First-principles data

| Compound | Symmetry | System | Functional | Result |
|---|---|---|---|---|
| Ge3SiC2 | P3m1 | - | GFN1-xTB (tight binding) | mean density of states in a window of roughly ±0.2 eV centred on E_F 0.325 states/eV per atom; G_H 14.08 GPa; Hill-averaged Young's modulus 37.71 GPa; c11 109.7 GPa; c12 48.18 GPa; c13 7.30 GPa |
| A15 Cr3Ge | - | uniaxially strained by -3% along [110] | LDA | mean density of states in a window of roughly ±0.2 eV centred on E_F 0.730 states/eV per atom |
| Ca2FeMoSi2 | P-4m2 | at p = 6 GPa | optB88-vdW | mean density of states in a window of roughly ±0.2 eV centred on E_F 0.703 states/eV per atom; spin polarization near the Fermi level 27.13 %; largest atomic spin magnetic moment 1.988 μB |
| CrMo3N4 | P-3m1 | uniaxially strained by +1.6% along [1-100] | r2SCAN | mean density of states in a window of roughly ±0.2 eV centred on E_F 0.570 states/eV per atom; ΔE vs. the undeformed cell 3.766 meV atom⁻¹; uniaxial stress σ (positive in tension) 7.638 GPa |